DFT results

low-density a-InGaZnO₄ (ρ = 4.75 g/cm³), In atom (bonded to 5 O; to 6 O without the defect; 3.03 Å from the defect) at an O vacancy (charge +2; the missing O was bonded to 3 In and 1 Ga; nearest metals In at 2.4 Å, In at 2.6 Å, Ga at 2.7 Å, In at 3.0 Å and Zn at 3.6 Å) by HSE06 on r²SCAN geometries (remark: such values missed their lab check, which had only other elements; a learned potential made the glass; the structure isn't a minimum in HSE06; includes a lasting rearrangement of the glass) → ¹¹⁵In C_Q 395 MHz
amorphous phase of In-Ga-Zn-O with 4:2:3 cation stoichiometry, In atom (bonded to 5 O at 2.01 to 2.23 Å), defect-free, melt-quenched sample 4 by HSE06 on r²SCAN geometries (remark: such values missed their lab check, which had only other elements; a learned potential made the glass) → ¹¹⁵In C_Q -243 MHz
amorphous In-Ga-Zn oxide (In:Ga:Zn = 2:1:1), In atom (bonded to 6 O; 3.40 Å from the defect) at interstitial H (charge -1; as a hydroxyl; nearest metals Zn at 2.4 Å, Zn at 2.5 Å, In at 2.6 Å, In at 2.8 Å and In at 3.0 Å) by HSE06 on r²SCAN geometries (remark: such values missed their lab check, which had only other elements; a learned potential made the glass; metals trap two of the electrons, and in HSE06 such forms are almost never as stable as charge +1) → ¹¹⁵In C_Q -162 MHz
amorphous phase of In-Ga-Zn-O with 2:2:1 cation stoichiometry, In atom (bonded to 6 O at 2.09 to 2.38 Å), defect-free, melt-quenched sample 4 by r²SCAN with semicore states (remark: such values missed their lab check, which had only other elements; a learned potential made the glass) → ¹¹⁵In C_Q -202 MHz
amorphous InZnO_x (In/Zn = 2/1), In atom (bonded to 6 O at 2.05 to 2.30 Å), defect-free, melt-quenched sample 2 by LAK on r²SCAN geometries (remark: such values missed their lab check, which had only other elements; a learned potential made the glass) → ¹¹⁵In C_Q -170 MHz
amorphous InZnO_x (In/Zn = 1/1), In atom (bonded to 6 O; 3.64 Å from the defect) at an O vacancy holding one H (charge +1; as H on metal; the missing O was bonded to 1 In and 3 Zn; nearest metals Zn at 1.9 Å, Zn at 2.0 Å, Zn at 2.1 Å, Zn at 2.7 Å and In at 3.0 Å) by DFT-r2SCAN (remark: such values missed their lab check, which had only other elements; a learned potential made the glass; includes a lasting rearrangement of the glass) → ¹¹⁵In C_Q -128 MHz, asymmetry parameter of the nuclear quadrupole interaction 0.84
amorphous In₂O₃, In atom (bonded to 6 O; 2.90 Å from the defect) (the higher in coupling of 2 such) at interstitial H (charge -1; as a hydroxyl; nearest metals In at 2.9 Å, In at 2.9 Å, In at 2.9 Å, In at 3.0 Å and In at 3.0 Å) by HSE06 on r²SCAN geometries (remark: such values missed their lab check, which had only other elements; a learned potential made the glass; it may ionize in a larger cell; metals trap two of the electrons, and in HSE06 such forms are almost never as stable as charge +1; includes a lasting rearrangement of the glass; the sign means little, as η is near 1) → ¹¹⁵In C_Q 233 MHz
amorphous InGaO_x (In/Ga = 1/1), In atom (bonded to 4 O at 2.01 to 2.12 Å), defect-free, melt-quenched sample 4 by LAK on r²SCAN geometries (remark: such values missed their lab check, which had only other elements; a learned potential made the glass) → ¹¹⁵In C_Q -314 MHz
amorphous phase of In-Ga-Zn-O with 10:1:1 cation stoichiometry, In atom (with a share of the trapped electrons; neighbours O at 2.18, 2.22, 2.24, 2.30 and 2.63 Å; nearest metal In at 3.15 Å; 1.86 Å from the defect) at an O vacancy (charge 0; the missing O was bonded to 2 In and 1 Zn; nearest metals In at 1.7 Å, In at 1.9 Å, Zn at 2.1 Å, In at 3.4 Å and In at 3.5 Å) by DFT-r2SCAN (remark: such values missed their lab check, which had only other elements; a learned potential made the glass; it may ionize in a larger cell) → ¹¹⁵In C_Q -97 MHz, asymmetry parameter of the nuclear quadrupole interaction 0.74
amorphous In-Ga oxide (In:Ga = 3:1), In atom (bonded to 6 O; 2.87 Å from the defect) at interstitial H (charge -1; as H on metal; nearest metals In at 1.8 Å, In at 2.0 Å, Ga at 2.4 Å, In at 2.9 Å and In at 3.5 Å) by DFT-r2SCAN (remark: such values missed their lab check, which had only other elements; a learned potential made the glass; usually not the lowest form at this charge; includes a lasting rearrangement of the glass) → ¹¹⁵In C_Q -122 MHz, asymmetry parameter of the nuclear quadrupole interaction 0.66
amorphous phase of In-Ga-Zn-O with 2:1:3 cation stoichiometry, In atom (bonded to 6 O; 3.05 Å from the defect) at interstitial H (charge +1; as a hydroxyl; nearest metals Ga at 2.4 Å, In at 2.6 Å, In at 2.7 Å, In at 2.8 Å and In at 3.1 Å) by HSE06 on r²SCAN geometries (remark: such values missed their lab check, which had only other elements; a learned potential made the glass) → ¹¹⁵In C_Q 229 MHz
amorphous In-Ga-Zn oxide (In:Ga:Zn = 1:1:4), In atom (bonded to 5 O; 3.40 Å from the defect) at an O vacancy holding two H (charge +2; as one H on metal and a hydroxyl; the missing O was bonded to 1 In and 3 Zn; nearest metals Zn at 1.9 Å, Zn at 2.0 Å, Zn at 2.4 Å, In at 2.6 Å and Ga at 3.1 Å) by HSE06 on r²SCAN geometries (remark: such values missed their lab check, which had only other elements; a learned potential made the glass) → ¹¹⁵In C_Q -291 MHz
amorphous phase of In-Ga-Zn-O with 5:1:3 cation stoichiometry, In atom (bonded to 5 O at 2.03 to 2.51 Å), defect-free, melt-quenched sample 3 by LAK on r²SCAN geometries (remark: such values missed their lab check, which had only other elements; a learned potential made the glass) → ¹¹⁵In C_Q -332 MHz
amorphous In-Ga-Zn oxide (In:Ga:Zn = 5:1:6), In atom (bonded to 6 O; to 5 O without the defect; 2.94 Å from the defect) at an O vacancy holding two H (charge +2; as one H on metal and a hydroxyl; the missing O was bonded to 3 In; nearest metals In at 2.0 Å, In at 2.3 Å, In at 2.6 Å, In at 2.9 Å and In at 3.3 Å) by DFT-r2SCAN (remark: such values missed their lab check, which had only other elements; a learned potential made the glass) → ¹¹⁵In C_Q -196 MHz, asymmetry parameter of the nuclear quadrupole interaction 0.34
amorphous phase of In-Ga-Zn-O with 1:3:6 cation stoichiometry, In atom (bonded to 6 O; 3.64 Å from the defect) at an O vacancy (charge +2; the missing O was bonded to 4 Zn; nearest metals Zn at 2.2 Å, Zn at 2.3 Å, Zn at 2.5 Å, Zn at 2.6 Å and Zn at 2.7 Å) by DFT-r2SCAN (remark: such values missed their lab check, which had only other elements; a learned potential made the glass) → ¹¹⁵In C_Q -96 MHz, asymmetry parameter of the nuclear quadrupole interaction 0.88
amorphous phase of In-Ga-Zn-O with 2:1:2 cation stoichiometry, In atom (bonded to 6 O; 2.62 Å from the defect) at an O vacancy holding one H (charge +1; as H on metal; the missing O was bonded to 2 In and 2 Zn; nearest metals Zn at 1.8 Å, Zn at 1.9 Å, In at 2.2 Å, In at 2.6 Å and Ga at 3.4 Å) by LAK on r²SCAN geometries (remark: such values missed their lab check, which had only other elements; a learned potential made the glass) → ¹¹⁵In C_Q 216 MHz